Computed values

crystal, method, lattice parameter a [Å], crystal density [g/cm3], average distance from each atom to its closest neighbor [Å], shortest interatomic distance involving Cs [Å], experimental value
B2 CsCl, DFT (PBEsol), 4.071, 4.143, 3.526, 3.526, "a = 4.121 Å (CsCl type, 298 K, X-ray diffraction), density = 3.97 g/cm³ (288 to 298 K)"